First-principles data

Calculations on CdAg₃ (space group P6₃/mmc) (-1.5% biaxial strain in the (0001) plane) with MVS yield a D(E) averaged from about 0.2 eV below to about 0.2 eV above EF of 0.234 states/eV per atom.

With hybrid DFT (HSE06), we obtain for Ru₂Al₃ (space group I4/mmm) (+1.5% uniaxial strain along [100], other dimensions held) a D(E) averaged from about 0.2 eV below to about 0.2 eV above EF of 0.187 states/eV per atom.

Calculations on CuMo₈ (space group I4/mmm) with DFT (r2SCAN) yield a D(E) averaged from about 0.2 eV below to about 0.2 eV above EF of 0.740 states/eV per atom, a Voigt–Reuss–Hill shear modulus of 84.09 GPa, a Young's modulus (Voigt–Reuss–Hill average) of 226.9 GPa, an elastic stiffness c11 of 351.0 GPa, an elastic stiffness c12 of 210.9 GPa and an elastic stiffness c13 of 176.0 GPa.

With revTPSS, we obtain for RuCuAl₄ (space group C2/m) (+3% uniaxial strain along [100]) a D(E) averaged from about 0.2 eV below to about 0.2 eV above EF of 0.245 states/eV per atom.

With N12, we obtain for La₂PtAs₂ (space group P6₃/mmc) (+1.5% biaxial strain in the (0001) plane) a D(E) averaged from about 0.2 eV below to about 0.2 eV above EF of 0.145 states/eV per atom, a strain energy Es of 5.797 meV per atom and an average of the two in-plane principal stresses (tension taken as positive) of 2.604 GPa.

Calculations on CeMnFeGe2 (space group I-4m2) with DFT-PBEsol (remark: doubtful: the average over energy may be far from the value at the Fermi level itself, and can even change the other way) yield a D(E) averaged from about 0.2 eV below to about 0.2 eV above EF of 1.388 states/eV per atom and a spin polarization ratio near the Fermi energy of -5.35 %.

With WC, we obtain for Co₆BSiGe (space group P6̄) (spins ferromagnetic) a D(E) averaged from about 0.2 eV below to about 0.2 eV above EF of 1.050 states/eV per atom, a spin polarization ratio near the Fermi energy of -42.71 % and a maximum atom-resolved spin moment of 0.906 μB.

Calculations on WTi2Al3 (space group Amm2) (-2.4% uniaxial strain along [001]) with SCAN+rVV10 yield a D(E) averaged from about 0.2 eV below to about 0.2 eV above EF of 0.648 states/eV per atom.